DFT results

PBE0-D3(BJ)//ωB97X-D3(BJ) run on the gas-phase dissociative ionization e⁻ + Ge(vinyl)4 → Ge(vinyl)3 + C2H3⁺ + 2 e⁻ (remark: not checked against measurements) finished: thermodynamic threshold energy at 0 K = 12.19 eV
DLPNO-CCSD(T)/CBS//B3LYP-D4 plus ωB97M-V/SMD solvation run on aqueous-phase scission of the Si-C linkage by F⁻ in the SiF₃-CH₃ cluster representing a low-κ organosilicate dielectric, 4 additional explicit water molecules, 1 M etchant, associative mechanism (remark: this method missed its lab check; no saddle was found, so a constrained structure stands in for it; in ωB97M-V/SMD it lies below a neighboring minimum, so is no barrier from that side) finished: free energy of the Si–F bond-forming transition state TS1 relative to the isolated reactants at 25 °C = 30.6 kJ/mol
HSE06 (partly with r²SCAN force constants) + T-matrix and Boltzmann transport run on bixbyite indium(III) oxide, indium-site tin, In position of site symmetry S₆, defect charge +1, defect density 1E20/cm³, electron-phonon scattering not included (remark: the same calculation in r2SCAN missed its lab check on dopants that give free carriers; the defect's scattering is probably a little low) finished: relative decrease in lattice thermal conductivity κL at 300 K = 1.3 %, added lattice thermal resistivity Δ(1/κL) at 300 K = 1.0 m K/kW
r²SCAN+rVV10 run on antiparallel bilayer of HfSe2 on GaSe sliding from AbbA BaC to AbbA CbA stacking, bottom-up stacking notation, uppercase anions, strained into a commensurate 1×1 cell (remark: not checked against measurements) finished: sliding barrier (out of AbbA CbA stacking) = 20.42 meV per unit cell, sliding barrier per area (out of AbbA CbA stacking) = 1.677 meV/Å², sliding barrier (out of AbbA BaC stacking) = 8.47 meV per unit cell
a mean-field microkinetic model on r²SCAN+rVV10//rev-vdW-DF2 (worse than guessing on published processes) run on Sc(acac)3/AlI₃/H₂ thermal ALD process for Al₃Sc on Al/Sc-terminated Al₃Sc(111), doses: 10 Pa for 2 s then 100 Pa for 10 s then 100 Pa for 10 s, with 5 s purges, acac: acetylacetonate (remark: this model missed its lab check; the model has no sink for the precursor's carbon, so any that stays limits growth; etching, with solid Sc2O3 favoured; that may be false, as this functional puts deposition too far uphill) finished: net GPC (Al, 400 °C) = -1.7 atoms/nm², net GPC (Sc, 400 °C) = -0.56 atoms/nm²
binary-encounter-Bethe (BEB) theory on Hartree-Fock orbitals with an ωB97M-V threshold run on gaseous NbF5(NH3), name: amminepentafluoroniobium (remark: not checked against measurements; Hartree-Fock's electronic state may differ from DFT's) finished: total cross section for ionization by electron impact at 200 eV = 9.57 Å², total cross section for ionization by electron impact at 500 eV = 6.39 Å², total cross section for ionization by electron impact at 1000 eV = 4.08 Å²
r²SCAN-D4//ωB97X-D3(BJ) run on the gas-phase dissociative electron attachment e⁻ + HfCl3(OSiH3) → HfCl2(OSiH3)⁻ + Cl (remark: not checked against measurements) finished: thermodynamic threshold energy at 0 K = 4.29 eV
r²SCAN ΔSCF on r²SCAN+rVV10 geometries run on clean Ru(0001), F atom (bonded to W; F-W 1.88 Å) of intact adsorbed WF6, at a coverage of 0.99/nm² (remark: its lab check passed, but had no case like this) finished: F 1s binding energy (referenced to the Fermi level, calibrated to one measured line) = 683.30 eV
DFT-LDA run on Sc-doped wurtzite AlN with Sc on 16.7% of cation sites, confined to alternate (0001) planes, Al₄₀Sc₈N₄₈ supercell, zero stress, monodomain finished: piezoelectric stress constant e33 = 1.99 C m⁻², piezoelectric stress constant e31 = -0.69 C m⁻², piezoelectric stress constant e15 = -0.33 C m⁻², e31,eff of a substrate-clamped thin film = -1.60 C m⁻²
r²SCAN run on low-density a-InGaZnO₄ (ρ = 5.24 g/cm³), O atom (bonded to 1 In, 1 Ga and 1 Zn; 3.10 Å from the defect) at interstitial H (charge +1; as a hydroxyl; nearest metals In at 2.6 Å, In at 2.7 Å, In at 2.7 Å, Zn at 2.7 Å and Zn at 3.6 Å) (remark: such values missed their lab check; a learned potential made the glass) finished: ¹⁷O quadrupolar coupling constant C_Q = 4.23 MHz, quadrupole asymmetry parameter η = 0.73
ωB97M-V/C-PCM//B3LYP-D4 run on Si–Si bond cleavage by water in the Si cluster model Si(OH)₃-SiH₃ in the aqueous phase, 1 further explicit water, in pure water, associative path (remark: this method missed its lab check; the change with temperature is unreliable) finished: log10 of the per-bond transition state theory rate in s⁻¹ at 80 °C in pure H2O = -6.5, log10 of the per-bond transition state theory rate in s⁻¹ at 160 °C in pure H2O = -4.1
HSE run on a regular As-As bond with added 2 H near the interface of Al2O3 on As-terminated In0.5Ga0.5As(001), 1.2 Å into the In0.5Ga0.5As from interface 1, the upper As-terminated (001) face of In0.5Ga0.5As against Al2O3 (remark: one site in one model; not checked against measurements) finished: binding energy (positive if bound) relative to 2 separate atoms of interstitial H 9.1 Å into the In0.5Ga0.5As (Fermi level at the CBM of In0.5Ga0.5As) = 1.99 eV
r²SCAN+rVV10//rev-vdW-DF2 run on WOBr2 adsorbed on W(110) (remark: the same calculation in rev-vdW-DF2 missed its lab check on binding energies; some starts fell apart, so it may be short-lived) finished: ΔG_ads (harmonic approximation, 200 °C, 10 Pa) = -4.13 eV, ΔG_ads (harmonic approximation, 300 °C, 10 Pa) = -3.83 eV, ΔG_ads (harmonic approximation, 400 °C, 10 Pa) = -3.53 eV
a collision-limit estimate on r²SCAN-D4//PBE0-D3(BJ) with Lindemann falloff run on gas-phase reaction RuCp2 → Ru(cyclo[CCHCHCHCH])Cp + H (remark: not checked against measurements) finished: upper-limit log10 k (k in s⁻¹) at 300 °C with 100 Pa of N₂ as bath gas = -23.3
r²SCAN+rVV10 run on wurtzite AlN doped with 33.3% Gd on the cation sites, no applied stress, one SQS realization with cell contents Al₃₂Gd₁₆N₄₈ (remark: this method missed its lab check) finished: ε∞ (E ⊥ c) = 5.44, εzz^∞ (z ∥ c) = 5.48
CCSD(T)//ωB97X-D3(BJ) run on the gas-phase ion-pair formation e⁻ + Te(SiH3)Cl → Te(SiH3)⁺ + Cl⁻ + e⁻ (remark: not checked against measurements) finished: thermodynamic threshold energy at 0 K = 7.45 eV
transition-state theory on rev-vdW-DF2//r²SCAN+rVV10 run on amorphous Al₂O₃ with 7.2×10¹⁴ OH/cm², tricarbonyl(trimethylenemethane)ruthenium adsorbed on a full inhibitor layer of butylphosphonic acid (bound by BuPO3H2 + OH* → PC4H10O3* + H2O; 5.4 per nm²), less one molecule per cell,, lateral cell area 1.11 nm², under 10 Pa of gas (remark: not checked against measurements; one patch of a glass that a learned potential made; the reference layer relaxed to a lower form; the slab has a lower form; with estimated vibrations) finished: log10 of the equilibrium fractional coverage by the intact molecule at 250 °C, ignoring reactions = -9.3
DFT-LDA run on tetragonal (P42/nmc) ZrO2 with Ga on 6.25% of the cation sites and F on 3.12% of the anion sites, stress-free, one quasi-random Zr30Ga2O62F2 cell (remark: not checked against measurements) finished: mean optical dielectric constant = 5.43
PBEsol + Boltzmann transport with a constant relaxation time run on ullmannite-type PdSbTe, after r2SCAN structural relaxation (remark: the same calculation in r2SCAN missed its lab check on Hall coefficients for a constant mean free path; the mean Hall coefficient's sign depends on the scattering that is assumed) finished: ordinary low-field Hall coefficient RH at 295 K (negative for electrons) = -1.75 ×10⁻¹⁰ m³/C
HSE06 + Boltzmann transport with a constant mean free path run on Ca5Pt2 [C2/c], r2SCAN structure, axes b < c < a (remark: the same calculation in r2SCAN missed its lab check) finished: ordinary ⟨RH⟩ (295 K, B → 0, orientation average) = -4.75 ×10⁻¹⁰ m³/C
scalar-relativistic r²SCAN run on pair of neutral V and Kr atoms in vacuum, μ < 0 if Kr is δ−, lowest-energy electronic solution found finished: electric dipole moment μ(r = 0.25 Å) = 0.46 D, electric dipole moment μ(r = 0.3 Å) = 0.74 D, electric dipole moment μ(r = 0.35 Å) = 1.49 D, electric dipole moment μ(r = 0.4 Å) = 1.40 D, electric dipole moment μ(r = 0.45 Å) = 2.27 D, electric dipole moment μ(r = 0.5 Å) = 2.52 D
r²SCAN+rVV10 run on monoclinic HfO₂(001) (aminated, bridging NH₂: 3.8 nm⁻², bridging OH: 3.8 nm⁻²), full inhibitor layer of aniline (bound by aniline + NH2* → C6H6N* + NH3), inhibitor coverage 3.8 nm⁻² (molecules), 1.06 nm² cell (remark: the slab has a lower form) finished: mean interatomic distance of the N-Hf bonds to the surface = 2.28 Å, mean charge of a molecule's largest adsorbed fragment from Bader analysis = -0.62 e, change in the cell's dipole moment from the uninhibited surface (positive if its positive end points outward) = -0.50 e Å
r²SCAN run on Mo impurity at the Σ5 (210)[001] symmetric tilt grain boundary in face-centered cubic Rh, on the Rh site under the strongest compression, 1 solute/0.81 nm² (remark: this method missed its lab check) finished: impurity segregation energy with respect to the substitutional position in bulk Rh (negative = attractive) = -0.06 eV
r²SCAN with HSE06 band edges run on ferroelectric lithium tantalate [R3c, No. 161], molybdenum interstitial defect (remark: a lower state may be missing; less sure for a partly filled d or f shell; an unsure finite-size correction; the host's gap is unsure; the guest may have taken a host atom's site) finished: transition level ε(6+/5+) measured from the VBM = 2.40 eV, transition level ε(6+/5+) measured down from the CBM = 3.04 eV, transition level ε(5+/4+) measured from the VBM = 2.73 eV, transition level ε(5+/4+) measured down from the CBM = 2.70 eV, transition level ε(4+/3+) measured from the VBM = 3.10 eV, transition level ε(4+/3+) measured down from the CBM = 2.34 eV
r²SCAN+rVV10//rev-vdW-DF2 run on MeCpH adsorbed on Ir(211), MeCpH: 1-methylcyclopentadiene (remark: the same calculation in rev-vdW-DF2 missed its lab check) finished: energy of adsorption (negative = exothermic) = -3.85 eV, reaction energy of formation from gaseous CH₄ and gaseous H₂ = 3.46 eV
optB88-vdW//rev-vdW-DF2 run on reaction 2/3 Al(CH3)3(g) + MoI4(g) → Mo(s) + 2/3 AlI3(g) + 2 CH3I(g) (remark: this method missed its lab check, putting depositions too far uphill) finished: ΔEel for the reaction = -0.65 eV, ΔrG at 200 °C, pi = 1 bar for every gas = -1.04 eV, ΔrG at 300 °C, pi = 1 bar for every gas = -1.12 eV, ΔrG at 400 °C, pi = 1 bar for every gas = -1.20 eV
transition-state theory on rev-vdW-DF2//r²SCAN+rVV10 run on amorphous SiO₂ with 4.1×10¹⁴ OH/cm², reaction O-H* + WCl5 → O-WCl4* + HCl, lateral cell area 1.45 nm², under 10 Pa of gas (remark: this method missed its lab check on sticking probabilities; a lower path may exist; one patch of a glass that a learned potential made; the saddle may be that of another motion; the slab has a lower form) finished: Arrhenius parameter Ea for the rate constant from the adsorbed state at 250 °C = 0.59 eV, log k (base 10, k in s⁻¹) for the surface reaction from the adsorbed state at 250 °C = 8.0, log10 of the back-reaction rate constant in s⁻¹ at 250 °C = 11.9, log10 of the reactive sticking probability at 250 °C = -1.3
optB88-vdW//rev-vdW-DF2 run on CCHC adsorbed on the Al-terminated Al₃Ta(110) surface (remark: the same calculation in rev-vdW-DF2 missed its lab check) finished: reaction energy of formation from gaseous CH₄ and gaseous H₂ = 4.29 eV
HSE06 (relaxed in HSE06) run on one extra H2O molecule (intact or dissociated into two OH groups) in amorphous In-Ga-Zn-O (In:Ga:Zn = 1:2:1), at a site beside a void where it rests at charge 0 as two hydroxyls, with O bonded to Ga at 1.88 Å, In at 2.18 Å, and O bonded to Ga at 1.90 Å, In at 2.33 Å (remark: a learned potential made the glass; not checked against measurements, and a related check on crystals missed; one site in one model) finished: energy of two hydroxyls relative to the intact molecule = -0.62 eV
transition-state theory with Eckart tunneling on PW6B95-D3(BJ)//ωB97X-D3(BJ) run on gas-phase reaction Hf(CH3O)(MeCp)2(CH3) + Si(OH)(NH2)3 → Hf(OSi(NH2)3)(CH3O)(MeCp)(CH3) + MeCpH, second reactant: a molecular model of a silanol on nitride; surface modeled: silicon nitride; MeCpH: 1-methylcyclopentadiene (remark: not checked against measurements) finished: log10 of the high-pressure-limit rate constant (cm³ molecule⁻¹ s⁻¹) at 100 °C = -24.0, log10 of the high-pressure-limit rate constant (cm³ molecule⁻¹ s⁻¹) at 200 °C = -22.6, log10 of the high-pressure-limit rate constant (cm³ molecule⁻¹ s⁻¹) at 300 °C = -21.6, log10 of the high-pressure-limit rate constant (cm³ molecule⁻¹ s⁻¹) at 400 °C = -20.9
PBE0-D3(BJ) run on gas-phase reaction Nb(NtBu)Br3 → Nb(NtBu)Br2 + Br finished: d_reactant(Nb-Br), leaving ligand = 2.441 Å, total Wiberg-Mayer bond index to the leaving ligand = 0.95, relaxed force constant of the dissociating bond = 209 N/m, QTAIM charge of the leaving ligand in the reactant = -0.53 e, vertical electronic dissociation energy (unrelaxed fragments) = 415 kJ/mol
ωB97M-V/SMD//B3LYP-D4 with 12 explicit outer waters run on substitution of C₂H₃N₃ for H₂O in aqueous [Ru(H₂O)₆]²⁺ to form [Ru(C₂H₃N₃)(H₂O)₅]²⁺, ligand, in any protonation state: 1,2,4-triazole (remark: this method missed its lab check; the method's mean absolute error on like measurements is 1.8 log units; a structure keeps a stray imaginary mode) finished: binding constant expressed as log10 K at 25 °C = 7.6, standard reaction Gibbs energy at 25 °C = -43.4 kJ/mol